1. Mg6PdSb (space group Amm2, orthorhombic): LDA density of states within about 0.2 eV of the Fermi energy 0.425 states/eV per atom
2. Sr2HfRuO6 (space group C2/m), +4.5% biaxial strain in the (001) plane, other dimensions held: PBEsol density of states within about 0.2 eV of the Fermi energy 0.299 states/eV per atom, near-E_F spin polarization -98.24 %, maximum atom-resolved spin moment 1.093 μ_B, E_strained − E_unstrained 56.08 meV atom⁻¹, average in-plane normal stress (+ tensile, − compressive) 14.56 GPa
3. AgIn4 (space group I4/mmm, tetragonal): PBE density of states within about 0.2 eV of the Fermi energy 0.396 states/eV per atom, G_H 3.84 GPa, aggregate Young's modulus Y (VRH) 11.14 GPa, C11 47.28 GPa, C12 29.31 GPa, C13 37.89 GPa
4. ReSe2Te2W (space group P-6m2, hexagonal): rev-vdW-DF2 density of states within about 0.2 eV of the Fermi energy 0.433 states/eV per atom
5. H-phase CSTi2, at 2 GPa: PBE density of states within about 0.2 eV of the Fermi energy 0.263 states/eV per atom
6. CPb3 (space group P-4m2): r²SCAN density of states within about 0.2 eV of the Fermi energy 0.462 states/eV per atom, Fermi velocity averaged over the Fermi surface 6.822 10⁵ m/s
7. CoGe2Ni3Si2 (space group Pm, monoclinic), +1.5% [001] uniaxial strain: PBEsol density of states within about 0.2 eV of the Fermi energy 0.303 states/eV per atom, E_strained − E_unstrained 1.186 meV atom⁻¹, stress along the uniaxial loading direction (positive for tension) 1.924 GPa
8. C5NbTa2Ti2 (space group R3m, rhombohedral), at 1.5 GPa: PBEsol density of states within about 0.2 eV of the Fermi energy 0.302 states/eV per atom
9. Fe3Mn3N2Sn2 (space group P-4m2, tetragonal), +0.8% biaxial strain parallel to (100): PBE density of states within about 0.2 eV of the Fermi energy 0.830 states/eV per atom, near-E_F spin polarization -6.77 %, maximum atom-resolved spin moment 2.354 μ_B, E_strained − E_unstrained 0.827 meV atom⁻¹, average in-plane normal stress (+ tensile, − compressive) 1.736 GPa
10. C2NbSi (space group P3m1, trigonal), -0.75% [1-100] uniaxial strain: PBEsol density of states within about 0.2 eV of the Fermi energy 0.250 states/eV per atom, E_strained − E_unstrained 0.662 meV atom⁻¹, stress along the uniaxial loading direction (positive for tension) -2.205 GPa
11. AlCNb2 MAX phase (space group P6_3/mmc, hexagonal), -1.5% biaxial strain parallel to (0001): PBE density of states within about 0.2 eV of the Fermi energy 0.395 states/eV per atom, E_strained − E_unstrained 6.808 meV atom⁻¹, average in-plane normal stress (+ tensile, − compressive) -4.973 GPa
12. iron monosilicide (space group P2_13, cubic), using the RuSi cell parameters: RPBE density of states within about 0.2 eV of the Fermi energy 0.870 states/eV per atom, near-E_F spin polarization -75.84 %, maximum atom-resolved spin moment 1.204 μ_B
13. In2NSb (space group Cm, monoclinic), -2.4% [100] uniaxial strain: PBEsol (remark: doubtful: the average over energy may be far from the value at the Fermi level itself, and can even change the other way) density of states within about 0.2 eV of the Fermi energy 0.183 states/eV per atom
14. AuGaMg (space group P-62m, hexagonal), -2% biaxial strain parallel to (11-20): PBEsol density of states within about 0.2 eV of the Fermi energy 0.271 states/eV per atom, E_strained − E_unstrained 6.046 meV atom⁻¹, average in-plane normal stress (+ tensile, − compressive) -2.714 GPa
15. Al4CaGe4Lu (space group P2/m, monoclinic), using the SrLuAl4Ge4 cell parameters: r²SCAN density of states within about 0.2 eV of the Fermi energy 0.202 states/eV per atom
16. Hf4ZrCN4 (space group R3m): LDA density of states within about 0.2 eV of the Fermi energy 0.292 states/eV per atom
17. rock-salt InN (space group Fm-3m): RPBE (remark: doubtful) density of states within about 0.2 eV of the Fermi energy 0.020 states/eV per atom
18. ordered AlAs0.5Sb0.5 (space group P-4m2, tetragonal): PBE density of states within about 0.2 eV of the Fermi energy 0.378 states/eV per atom
19. Al6Ni (space group R-3m, rhombohedral), -3.6% biaxial strain parallel to (0001): MS2 density of states within about 0.2 eV of the Fermi energy 0.368 states/eV per atom
20. Pt2Al3 (space group P63/mmc): PBE density of states within about 0.2 eV of the Fermi energy 0.440 states/eV per atom
21. ordered TiNiGe0.5Si1.5 (space group Pm, monoclinic), (001) in-plane biaxial strain of +3%, no out-of-plane cell relaxation: PBE density of states within about 0.2 eV of the Fermi energy 0.671 states/eV per atom, E_strained − E_unstrained 21.40 meV atom⁻¹, average in-plane normal stress (+ tensile, − compressive) 7.577 GPa
22. ordered Ta0.5Nb0.5SSe (space group P-6m2, hexagonal), using the TaReS2Se2 cell parameters: PBE+D3(BJ) density of states within about 0.2 eV of the Fermi energy 0.850 states/eV per atom
23. BiO6Sn2Ti (space group Fm-3m, cubic): r²SCAN density of states within about 0.2 eV of the Fermi energy 0.192 states/eV per atom
24. Pt2Re3V3 (space group P-6m2, hexagonal), using the Re3Mn3Pt2 cell parameters: revPBE density of states within about 0.2 eV of the Fermi energy 1.093 states/eV per atom